MoNi2 (P6/mmm) was studied in EAM (force field), where its C44 equals 27.38 GPa, its Hill-averaged Poisson ratio equals 0.334, its longitudinal sound velocity vl (polycrystalline) equals 4.651 km/s, its vt (polycrystal) equals 2.321 km/s and its Debye temperature from elastic wave velocities equals 328.6 K. TaRh2Al (P4/mmm) was studied in PET-MAD-S 1.6 (machine-learned potential), where its C44 equals 93.23 GPa, its Hill-averaged Poisson ratio equals 0.307, its longitudinal sound velocity vl (polycrystalline) equals 5.237 km/s, its vt (polycrystal) equals 2.766 km/s and its Debye temperature from elastic wave velocities equals 377.4 K. Within MACE-MPA-0 (machine-learned potential), Ti3In2Al (P4/mmm) is found to have a C44 of 91.14 GPa, a Hill-averaged Poisson ratio of 0.259, a longitudinal sound velocity vl (polycrystalline) of 5.494 km/s, a vt (polycrystal) of 3.132 km/s and a Debye temperature from elastic wave velocities of 394.9 K. Within PBEsol+SOC, ZrCu2Sn (Fm-3m) is found to have a C44 of 44.95 GPa, a Hill-averaged Poisson ratio of 0.388, a longitudinal sound velocity vl (polycrystalline) of 4.462 km/s, a vt (polycrystal) of 1.909 km/s and a Debye temperature from elastic wave velocities of 254.3 K. Within PBEsol, Na2BaP2 (I4/mmm) is found to have a C44 of 27.37 GPa, a Hill-averaged Poisson ratio of 0.211, a longitudinal sound velocity vl (polycrystalline) of 4.715 km/s, a vt (polycrystal) of 2.852 km/s and a Debye temperature from elastic wave velocities of 324.3 K. Within r²SCAN, Mn2NiAl3 (P4/mmm) (remark: doubtful) is found to have a C44 of 130.7 GPa, a Hill-averaged Poisson ratio of 0.209, a longitudinal sound velocity vl (polycrystalline) of 6.686 km/s, a vt (polycrystal) of 4.053 km/s and a Debye temperature from elastic wave velocities of 568.8 K. Within MACE-MPA-0 (machine-learned potential), ScGaAl2N4 (P-42m) is found to have a C44 of 119.0 GPa, a Hill-averaged Poisson ratio of 0.291, a longitudinal sound velocity vl (polycrystalline) of 8.529 km/s, a vt (polycrystal) of 4.630 km/s and a Debye temperature from elastic wave velocities of 674.8 K. Cs5H4F (R-3m) was studied in SevenNet-l3i5 (machine-learned potential), where its C44 equals 3.71 GPa, its Hill-averaged Poisson ratio equals 0.403, its longitudinal sound velocity vl (polycrystalline) equals 1.736 km/s, its vt (polycrystal) equals 0.700 km/s and its Debye temperature from elastic wave velocities equals 73.59 K. Ti2WNi (P4/mmm) was studied in PET-OMat-S (machine-learned potential), where its C44 equals 50.20 GPa, its Hill-averaged Poisson ratio equals 0.356, its longitudinal sound velocity vl (polycrystalline) equals 4.970 km/s, its vt (polycrystal) equals 2.348 km/s and its Debye temperature from elastic wave velocities equals 319.9 K. Within SevenNet-0 (machine-learned potential), SrAg2GaSi (I4mm) is found to have a C44 of 25.90 GPa, a Hill-averaged Poisson ratio of 0.351, a longitudinal sound velocity vl (polycrystalline) of 3.649 km/s, a vt (polycrystal) of 1.748 km/s and a Debye temperature from elastic wave velocities of 210.1 K. Within MACE-MPA-0 (machine-learned potential), LiBa4AgC2O10 (I-42m) is found to have a C44 of 13.58 GPa, a Hill-averaged Poisson ratio of 0.320, a longitudinal sound velocity vl (polycrystalline) of 4.216 km/s, a vt (polycrystal) of 2.168 km/s and a Debye temperature from elastic wave velocities of 292.1 K. Within SevenNet-0 (machine-learned potential), Ca2BiSbO6 (R3) is found to have a C44 of 51.05 GPa, a Hill-averaged Poisson ratio of 0.314, a longitudinal sound velocity vl (polycrystalline) of 5.476 km/s, a vt (polycrystal) of 2.849 km/s and a Debye temperature from elastic wave velocities of 388.0 K.